Calculated properties

r2SCAN+rVV10 predicts that In5Se5Br (Pmn21, #31) has a mean Bader basin volume (In) of 21.3 Å³, a mean Bader basin volume (Se) of 31.0 Å³ and a mean Bader basin volume (Br) of 32.7 Å³.
r²SCAN predicts that Rh2IrSn4 (C2/m, #12) has an interband ε2 (3 eV) of 15 and an interband ε2 (5 eV) of 9.4.
r2SCAN+rVV10 gives CaTi8S16 (P-3m1, #164) a reflectance (450 nm) of 25 %, a reflectance (550 nm) of 40 %, a reflectance (633 nm) of 37 % and a reflectance (650 nm) of 38 %.
r²SCAN predicts that FeSn2 (Fm-3m, #225) has a net moment of 0.00 μB/atom.